DFT-PBEsol predicts that substitutional boron on the nitrogen site (B(N)) (next to 3 Mo and 3 W) in trigonal WMo₃N₄ [#164] (substituted fraction x = 1/16) has a density of electronic states g(E) within roughly 0.4 eV on either side of the Fermi level of 0.371 states/eV per atom.
r2SCAN+rVV10 predicts that substitutional manganese on the tungsten site (Mn(W)) (site 2 of 2) in trigonal NbW₂Mo₂C₅ [#156] (substituted fraction x = 1/8) has a density of electronic states g(E) within roughly 0.4 eV on either side of the Fermi level of 0.282 states/eV per atom.
DFT-r2SCAN predicts that trigonal NbMoCSi [#156] (remark: doubtful: the average over energy may be far from the value at the Fermi level itself, and can even change the other way) has a density of electronic states g(E) within roughly 0.4 eV on either side of the Fermi level of 0.584 states/eV per atom.
DFT (LDA) gives Pt8GeSi3 [Pm] a density of electronic states g(E) within roughly 0.4 eV on either side of the Fermi level of 0.158 states/eV per atom.
PBE+D3(BJ) predicts that orthorhombic SnMoS₄ [#59] has a density of electronic states g(E) within roughly 0.4 eV on either side of the Fermi level of 0.368 states/eV per atom.
DFT-PBE predicts that substitutional tungsten on the molybdenum site (W(Mo)) in tetragonal VMoC [#119] (25% W-doped) has a density of electronic states g(E) within roughly 0.4 eV on either side of the Fermi level of 0.717 states/eV per atom.
DFT-PBE gives Sb substituting for Re in CsGaRe2O6 [P4/mmm] (1 in 6) a density of electronic states g(E) within roughly 0.4 eV on either side of the Fermi level of 0.395 states/eV per atom.
DFT-r2SCAN predicts that substitutional antimony on the tungsten site (Sb(W)) in trigonal TaWSSe₃ [#156] (substituted fraction x = 1/4) has a density of electronic states g(E) within roughly 0.4 eV on either side of the Fermi level of 0.434 states/eV per atom.